* (110) surface of NiAl with 1.1 terrace F per nm², etch step *Ni + *F → NiF(g) (the Ni is an adatom, and takes F from the terrace), 0.92 nm² cell: rev-vdW-DF2//r2SCAN+rVV10 (remark: not checked against measurements; another form of the site takes a further ligand with no barrier; its electronic state is in doubt) activation energy 0.16 eV, E_a,rev (from the adsorbed products) -0.08 eV
* stepped Si(001)-(2×1) with rebonded SB steps, H-terminated except at the reaction site, reaction SiH3CH3(g) → SiH2CH3* + H* (dissociative adsorption) at the two atoms of the upper terrace's last dimer (bare Si and bare Si), 4.73 nm² cell: RPBE//r2SCAN+rVV10 (remark: r2SCAN+rVV10 missed its lab check on barriers) ΔE‡ (from the adsorbed state) 0.20 eV, ΔE_TS with reactants at infinite separation as reference 0.26 eV, barrier for the reverse reaction 2.03 eV, energetic span δE, max(E_j − E_i) with state j after state i 0.26 eV
* bare Mo(110) surface, reaction H2 → H* + H*, 1.12 nm² cell: optB88-vdW//r2SCAN+rVV10 (remark: r2SCAN+rVV10 missed its lab check on barriers) barrier height measured from the adsorbed state 0.08 eV, ΔE‡ relative to the separated reactants -0.27 eV
* dehydrated amorphous SiO2 with 1.4 free OH groups per nm² and strained, exposed Si atoms, reaction SiCl4 → SiCl3* + Cl* (opening one of the surface's Si-O bonds), 1.45 nm² cell: optB88-vdW//r2SCAN+rVV10 (remark: r2SCAN+rVV10 missed its lab check on barriers; one patch of a glass that a learned potential made; the slab has a lower form) barrier height measured from the adsorbed state 0.77 eV, ΔE‡ relative to the separated reactants 0.03 eV
* bare W(110) surface, reaction SiMe3(NMe2) → C5H14NSi* + H* (by C-H scission; SiMe3(NMe2) = (dimethylamino)trimethylsilane), 1.13 nm² cell: r2SCAN+rVV10 (remark: this method missed its lab check on barriers) barrier height measured from the adsorbed state 0.32 eV, ΔE‡ relative to the separated reactants -1.06 eV
* otherwise bare Si(001)-2×1 surface with rebonded SB-type steps, reaction CH3* + H* → CH4(g) (recombinative desorption) at the two atoms of the upper terrace's last dimer (Si-CH3 and Ge-H), 4.73 nm² cell: rev-vdW-DF2//r2SCAN+rVV10 (remark: r2SCAN+rVV10 missed its lab check on barriers; a structure isn't fully relaxed; the steps were kept buckled, though a level form with spins is lower in some methods) activation energy 2.27 eV
* non-crystalline HfO2 with 6.7 surface OH groups per square nanometer, reaction O-H* + SiMe3(NEt2) → O-SiMe3* + HNEt2 (SiMe3(NEt2) = (diethylamino)trimethylsilane), 1.19 nm² cell: HSE06-D3(BJ)//r2SCAN+rVV10 (remark: r2SCAN+rVV10 missed its lab check on barriers; one patch of a glass that a learned potential made; the saddle covers only part of the step) barrier height measured from the adsorbed state 0.90 eV, ΔE‡ relative to the separated reactants -0.35 eV
* AlN(0001) with θ(NH2) = 0.75 and θ(NH3) = 0.25 per top-layer Al atom, reaction MoCl5 → MoCl4(NH)* + Cl* (in which its Mo-Cl bond parts, with what it took from the surface in brackets), 1.00 nm² cell: optB88-vdW//r2SCAN+rVV10 (remark: r2SCAN+rVV10 missed its lab check on barriers; includes a surface proton's move; other bonds change too; the polar slab has an unscreened field) barrier height measured from the adsorbed state 1.44 eV
* bare Ru(0001), reaction nPrCOOH → C4H7O2* + H* (by O-H scission; nPrCOOH = butanoic acid), 1.01 nm² cell: r2SCAN+rVV10 (remark: this method missed its lab check on barriers) barrier height measured from the adsorbed state 0.37 eV, ΔE‡ relative to the separated reactants -0.90 eV
* TiSi2O6 in the amorphous state, reaction Ti-O + H2O → Ti-OH + H-O of one molecule with one Ti-O bond, at one 1.75 Å bond picked for a low transition state, with the attacked Ti bonded to 4 O, and the leaving O to 2 Ti at an angle of 99° to the bond: r2SCAN+rVV10 (remark: barely checked against measurements; a learned potential made the glass; other bonds change too; probably about 0.2 eV too low, to judge by coupled cluster on molecules; the search is unsure in glasses with a metal; the attacked bond doesn't fully break) activation energy relative to the molecule's lowest-energy state next to the bond 0.96 eV
* otherwise H-covered Si(001)-2×1, reaction Ge2H6(g) → GeH3* + GeH3* (dissociative adsorption; GeH3 goes to the Si atom and GeH3 to the Sb atom) at the two atoms of one dimer (bare Si and bare Sb), 2.36 nm² cell: RPBE//r2SCAN+rVV10 (remark: r2SCAN+rVV10 missed its lab check on barriers; a lower path may exist; other bonds change too; the surface rearranged as it relaxed) forward barrier from the beginning of the reaction path 0.68 eV, ΔE_TS with reactants at infinite separation as reference 0.93 eV, barrier for the reverse reaction 0.74 eV, energetic span δE, max(E_j − E_i) with state j after state i 0.93 eV
* bare TiN(100) slab, reaction Mo(NtBu)2(NMe2)2 → Mo(NtBu)2(NMe2)* + NMe2* (Mo(NtBu)2(NMe2)2 = bis(tert-butylimido)bis(dimethylamido)molybdenum) at a full inhibitor layer of acetic acid (bound by AcOH → C2H3O2* + ½ H2; 5.6 per nm²), 1.78 nm² cell: optB88-vdW//r2SCAN+rVV10 (remark: not checked against measurements; a higher saddle may lie on the way; a surface atom is drawn up, over an unknown barrier; from a constrained structure, not a true saddle; its electronic state is in doubt; the inhibitors move aside, over an unknown barrier) barrier height measured from the adsorbed state 3.52 eV